Simulation summary

4H-SiC (space group P63mc), Cd on Si's site, 4H polytype, hexagonal (h) Si site, charge -2, no free-carrier scattering, 1e20 defects/cm³, averaged over directions by PBEsol (partly with r2SCAN force constants) + T-matrix and Boltzmann transport (remark: the same calculation in r2SCAN missed its lab check on dopants that give free carriers; the defect's scattering is probably a little low; from a small supercell, whose images affect the defect strongly) → lattice thermal conductivity at 300 K with a boundary scattering length of 20 nm 24.8 W/m·K, lattice thermal conductivity at 300 K with a boundary scattering length of 100 nm 52.1 W/m·K, lattice thermal conductivity at 300 K with a boundary scattering length of 1000 nm 82.8 W/m·K
a-Al2O3 (7.2 OH/nm²), MoO2Cl2 adsorbed on a full inhibitor layer of butyl(dimethylamino)dimethylsilane (bound by SiMe2(nBu)(NMe2) + H* → SiC6H15* + C2H7N; 2.7 per nm²), less one molecule per cell,, supercell area of 1.11 nm² by ωB97M-V//r2SCAN+rVV10 (remark: not checked against measurements; includes a rearrangement of the surface; one patch of a glass that a learned potential made; the reference layer relaxed to a lower form; the slab has a lower form) → molecular adsorption energy, E(surface + molecule) − E(surface) − E(molecule) -1.07 eV